Calculated properties

When PdNiIn$_2$Bi in P3m1 (biaxial ε$_∥$ = +0.75%, (10$\bar{1}$0) plane) is calculated with PET-OMat-S (machine-learned potential), the total energy per atom referenced to zero strain is 0.595 meV per atom and the average in-plane stress (σ$_{xx}$ + σ$_{yy}$)/2 (tensile > 0) is 0.599 GPa. We ran PET-OMat-S (machine-learned potential) on Pd6CoSi7 in P4/mmm and found that its atomic volume is 14 Å^3/atom. When KBaAs in F-43m is calculated with SOGGA, the frequency of the lowest Γ-point optical mode (negative values denote imaginary frequencies) is 105.4 cm⁻¹ and the refractive index difference n$_e$ − n$_o$ is 0.000. We ran SevenNet-0 (machine-learned potential) on FeRuZn$_6$ in Cmcm (+2.25% shear deformation between [010] and [001]) and found that its total energy per atom referenced to zero strain is 0.600 meV per atom and its σ$_{shear}$ is 0.625 GPa. We ran hybrid DFT (HSE06) on SrSc$_2$FeO$_6$ in R$\bar{3}$ and found that its formation energy from the elements is -2.7 eV atom⁻¹. When Zr$_2$PdCu in P4/mmm (uniaxially strained by -1% along [110]) is calculated with DFT (LDA), the electronic DOS in a window of about ±0.2 eV centered on the Fermi energy is 1.124 states/eV per atom and the mean Fermi speed is 3.099 10⁵ m/s. When Y$_4$Co$_2$Sn$_5$ in C2/m is calculated with HSE12s, the calculated VBM–CBM gap is 0.0 eV. We ran TPSS on VFe$_2$ in I4/mmm (remark: doubtful) and found that its electronic DOS in a window of about ±0.2 eV centered on the Fermi energy is 0.611 states/eV per atom, its mean Fermi speed is 3.731 10⁵ m/s, its spin polarization near the Fermi level is 4.90 % and its maximum site-projected spin moment is 2.184 μ_B. When Fe3PtNi4 in Pmmm (-1% uniaxial strain along [100]) is calculated with DFT (PBEsol), the atomic volume is 11 Å^3/atom. When ScPt6Ga in P4/mmm is calculated with SCAN+rVV10, the atomic volume is 15 Å^3/atom. We ran DFT (r2SCAN) on PtCo$_2$Ni$_9$ in P4/mmm (under 4 GPa pressure) and found that its magnetic moment is 0.9 μB/atom. We ran mBEEF on Y2PtAuGa4Al8 in I4/mmm (remark: doubtful) and found that its electronic DOS in a window of about ±0.4 eV centered on the Fermi energy is 0.198 states/eV per atom. We ran MVS on Sr$_2$NiPdTe$_4$ in C2/m and found that its electronic DOS in a window of about ±0.2 eV centered on the Fermi energy is 0.396 states/eV per atom. We ran DFT (PBEsol) on ordered GaSb$_{0.5}$P$_{0.5}$As in P3m1 and found that its electronic DOS in a window of about ±0.4 eV centered on the Fermi energy is 0.239 states/eV per atom. When NaSeO$_4$ in P$\bar{1}$ is calculated with MACE-MPA-0 (machine-learned potential), the frequency of the lowest Γ-point optical mode (negative values denote imaginary frequencies) is 76.96 cm⁻¹. We ran DFT (PBEsol) on SbO2 in C2/c (on the lattice of BiO2) and found that its mean nearest-neighbour distance is 2.040 Å and its d$_{avg}$ (Sb site to first-shell neighbours) is 2.098 Å. When Zr$_3$PtPdNiGa$_3$ in P$\bar{6}$2m is calculated with DFT (PBEsol), the formation energy from the elements is -0.8 eV atom⁻¹. When Hf$_4$Ru$_5$In in P4/mmm is calculated with DFT (r2SCAN), the c$_{33}$ is 365.0 GPa, the c$_{44}$ is 86.45 GPa, the Poisson's ratio ν$_H$ in the Hill approximation is 0.281, the longitudinal sound speed in the polycrystalline material is 5.089 km/s, the S-wave velocity of the polycrystalline material is 2.807 km/s and the θ$_D$^el is 363.8 K. We ran DFT (PBEsol) on Ti$_2$NbVO$_8$F$_2$ in Cm (cell parameters taken from Zr$_2$NbVO$_8$F$_2$) (remark: doubtful) and found that its directionally averaged hole effective mass (harmonic mean) is 4.057 mₑ. When trirutile magnesium tantalate (biaxial ε$_∥$ = -4.5%, (001) plane) is calculated with TPSS (remark: doubtful), the CBM effective mass is 1.17 mₑ. We ran hybrid DFT (HSE06) on BaSrAl4O4Se4 in C222 and found that its calculated E$_g$^dir is 3.864 eV. We ran rev-vdW-DF2+U on CrBrI$_2$ in Ama2 (remark: not the ground state) and found that its magnetic moment is 0.8 μB/atom. When LaCoIr4 in Cmmm (at 10 GPa) is calculated with DFT (PBEsol), the cell length a is 5.331 Å, the b-axis lattice constant is 8.676 Å, the c is 4.152 Å, the theoretical density is 16.72 g/cm³, the mean nearest-neighbour distance is 2.561 Å and the mean distance between the lanthanum site and the 18 closest atoms is 3.208 Å. When manganese sulfide in Fm$\bar{3}$m is calculated with DFT (LDA) (remark: not the ground state), the magnetic moment is 2.0 μB/atom. We ran DFT (r2SCAN) on Sr$_2$ZrPbO$_6$ in Pmma and found that its energy relative to the C2/m ordering is 2.016 meV per atom. When ordered RbO$_4$I$_{0.5}$Br$_{0.5}$ in I$\bar{4}$m2 (under 2.5 GPa pressure) is calculated with DFT (r2SCAN), the atomic volume is 17 Å^3/atom. We ran DFT (PBEsol) on Co8InSiAl6 in Fmmm (no spin) and found that its electronic DOS in a window of about ±0.4 eV centered on the Fermi energy is 0.600 states/eV per atom and its energy relative to the ferromagnetically initialized state is 1.48 meV per Co atom. We ran DFT (LDA) on PdS$_6$Br$_2$ in P$\bar{1}$ (uniaxially strained by +1% along [001]) and found that its calculated E$_g$^dir is 0.818 eV. We ran LAK on Mn3Si in Pm-3n (on the lattice of Mo3Si) and found that its electronic DOS in a window of about ±0.2 eV centered on the Fermi energy is 0.570 states/eV per atom, its spin polarization near the Fermi level is -63.07 % and its maximum site-projected spin moment is 3.779 μ_B. Measurements on unstrained Mn3Si (DO3, Fm-3m) find an ordered moment of 1.72 μB (for Mn, B site). We ran DFT (PBEsol) on BaTeF$_6$ in C2 (remark: doubtful) and found that its directionally averaged hole effective mass (harmonic mean) is 3.428 mₑ. When CrPt9Ag2 in P4/mmm is calculated with PBEsol+SOC, the electronic DOS in a window of about ±0.4 eV centered on the Fermi energy is 1.035 states/eV per atom, the maximum site-projected spin moment is 2.327 μ_B and the maximum magnitude of the site-projected orbital moment is 0.153 μ_B. When FePdP in P4/nmm is calculated with rVV10, the formation energy from the elements is -0.4 eV atom⁻¹.